Calculated properties

Q: What does optB88-vdW give for Sc₂CF₂ in R3̄m (+2.25% biaxial strain in the (0001) plane, other dimensions held)?
A: The calculated band-gap energy is 1.17 eV.

Q: What does PET-OMAD-S (machine-learned potential) give for BaHfS3 in C2/m?
A: The E_form is -1.85 eV/atom.

Task: estimate the HSE06 hybrid DFT result for Cu₂NiIn in P4/mmm.
Answer: bulk modulus 126 GPa

Q: What does HSE06 hybrid DFT give for Ti₂WPd in Immm?
A: The electronic density of states near the Fermi level (within about 0.4 eV) is 0.353 states/eV per atom.